Calculated properties

crystal & space group & system & theory & average DOS within approximately ±0.4 eV of the Fermi level [states/eV per atom] \\
\hline
LiMg2Ga & Fm-3m & neutral N interstitial, 32-atom cell & LDA & 0.227 \\
AsGa5N2P2 & Cm, No. 8 & point defect C_N (site 1 of 2), 1 in 6 & r²SCAN & 0.082 \\